rVV10 predicts that GeGa2Te4 (#160) has a lattice parameter a of 4.146 Å, a c of 40.24 Å, a volumetric mass density of 6.007 g/cc, an avg. NN distance rNN of 2.841 Å and an average layer spacing d_avg of 13.41 Å.